Computed values

When a neutral zirconium-on-molybdenum antisite defect (Zr<sub>Mo</sub>) in MoZr<sub>2</sub>Ti<sub>2</sub>C<sub>5</sub> [R3m] (relative to the pure elements, supercell of 40 atoms) is calculated with r2SCAN+rVV10, the E<sub>f</sub> is -1.8 eV. When a neutral phosphorus-on-zinc antisite defect (P<sub>Zn</sub>) in Zn<sub>3</sub>BaP<sub>3</sub> [Pm-3n] (relative to the pure elements, supercell of 28 atoms) is calculated with HSE06 (remark: doubtful: it includes the strain energy of another functional's geometry), the E<sub>f</sub> is 0.0 eV. We ran r2SCAN on a neutral lanthanum vacancy (Vac<sub>La</sub>) in AlVLa<sub>3</sub>S<sub>7</sub> [P6<sub>3</sub>] (relative to the pure elements, supercell of 24 atoms) (remark: not the ground state) and found that its E<sub>f</sub> is 7.3 eV. When a neutral phosphorus vacancy (V<sub>P</sub>) in Ga<sub>3</sub>InP<sub>2</sub>Sb<sub>2</sub> [P-4m2] (relative to the pure elements, supercell of 32 atoms) is calculated with PBEsol, the E<sub>f</sub> is 2.4 eV. We ran r2SCAN on a neutral niobium vacancy (V<sub>Nb</sub>) in Ga<sub>2</sub>NbMg [P4/mmm] (relative to the pure elements, supercell of 32 atoms) and found that its E<sub>f</sub> is -0.4 eV. We ran PBEsol on neutral interstitial titanium (Ti<sub>i</sub>) in Ag<sub>3</sub>Ti<sub>3</sub>S<sub>8</sub> [R-3m] (relative to the pure elements, supercell of 28 atoms) (remark: doubtful: the cells may differ in a second way, such as a distortion that only some of them made, so their differences needn't come from the stated change) and found that its E<sub>f</sub> is -3.0 eV. We ran rev-vdW-DF2 on a neutral lithium-on-cadmium antisite defect (Li<sub>Cd</sub>) in CdLiBO<sub>3</sub> [P-6] (relative to the pure elements, supercell of 36 atoms) (remark: doubtful: it includes the strain energy of another functional's geometry) and found that its E<sub>f</sub> is -0.2 eV. When a neutral Ru vacancy in Li4RuH6 [R-3c] (44-atom cell, from the pure elements) is calculated with PBEsol, the E<sub>f</sub> is 6.0 eV.